Computed values

Crystal	Space group	Method	Result
Y₅Bi₄Te	#87	r²SCAN+rVV10	single-crystal elastic constant C11 136 GPa; single-crystal elastic constant C12 32.0 GPa; single-crystal elastic constant C13 17.2 GPa; single-crystal elastic constant C33 153 GPa; single-crystal elastic constant C44 25.5 GPa; single-crystal elastic constant C66 40.3 GPa
ordered Cs₀.₅K₀.₅C	#62	r²SCAN	formation energy from the elements 0.14 eV atom⁻¹
Lu₅Rh₃	#193	r²SCAN	EFG Vzz (Rh) -7.49 ×10²¹ V/m²; EFG asymmetry parameter η at the Rh site 0.18
ErCuW₂O₈	#13	r²SCAN	Er 5d electron count per atom (filled states) 1.1; erbium 5d band centre (filled states only, valence band top at zero) -5.86 eV; Cu 3d electron count per atom (filled states) 9.7; copper 3d band centre (filled states only, valence band top at zero) -0.81 eV; W 5d electron count per atom (filled states) 3.1; tungsten 5d band centre (filled states only, valence band top at zero) -6.67 eV
Ba₂SnAs₂	#127	HSE06	calculated band gap with SOC 0.00 eV
Cs₄U(SCN)₈	#85	r²SCAN+rVV10	magnetic moment per atom 0.07 Bohr magnetons per atom
BaI4	P-1	r²SCAN+rVV10	Ba 5p electron count per atom (filled states) 6.0; barium 5p band centre (filled states only, valence band top at zero) -12.61 eV; I 5p electron count per atom (filled states) 5.4; iodine 5p band centre (filled states only, valence band top at zero) -1.61 eV
Ba2ZnGeN	P21/m	r²SCAN+rVV10	Ba 5d PDOS at EF (states/eV/Ba atom) 0.20; Zn 3d PDOS at EF (states/eV/Zn atom) 0.027; Ge 4s PDOS at EF (states/eV/Ge atom) 0.014; Ge 4p PDOS at EF (states/eV/Ge atom) 1.00; N 2p PDOS at EF (states/eV/N atom) 0.25
HfTi₈	#139	r²SCAN	single-crystal elastic constant C11 182 GPa; single-crystal elastic constant C12 51.6 GPa; single-crystal elastic constant C13 97.6 GPa; single-crystal elastic constant C33 133 GPa; single-crystal elastic constant C44 66.9 GPa; single-crystal elastic constant C66 20.1 GPa
Mg3AlSb3	Pnma	r²SCAN shifted to the HSE06 gap + spin-orbit coupling	zero-frequency electronic refractive index 4.04; high-frequency dielectric constant 16.3; real part of the complex refractive index at 589 nm 4.97; static electronic birefringence 0.240; birefringence value (Δn) at λ = 589 nm 0.323; E_onset (direct absorption, α = 1/μm) 1.17 eV
Y7BCl12	R-3	r²SCAN+rVV10	EFG Vzz (B) 0.15 ×10²¹ V/m²; EFG asymmetry parameter η at the B site 0.00; modulus of the boron nuclear quadrupole coupling e²Qq/h 0.143 MHz; highest nuclear quadrupole resonance frequency of boron 0.071 MHz
PuGeI₆	#12	r²SCAN+rVV10	formation energy from the elements -0.77 eV atom⁻¹
CaNiSi	#14	r²SCAN	nearest-neighbour bond length d(Ni–Si) 2.22 Å; nearest-neighbour bond length d(Ca–Ni) 2.79 Å
Pt₂AuAl	#123	r²SCAN	L* 84; a* 0.00; b* coordinate in CIELAB colour space 6; C* 6
In3Te	Imma	r²SCAN+rVV10	free-carrier plasma energy without interband screening 4.88 eV; lowest of the three principal unscreened plasma energies 4.32 eV; lowest plasmon excitation energy 12.25 eV; −ε1/ε2 at 633 nm 0.08; fraction of incident sunlight absorbed by an opaque specimen 34 %; visible transmittance T_vis at a film thickness of 10 nm 14 %
C₁₆H₁₂Cu₂HgI₄N₂S	#15	r²SCAN + spin-orbit coupling	hole-band spin splitting 0.00 meV; valence-band spin-splitting strength αv 0.00 eV Å; conduction-band spin splitting Δc 0.00 meV; spin-splitting parameter α of the conduction band 0.00 eV Å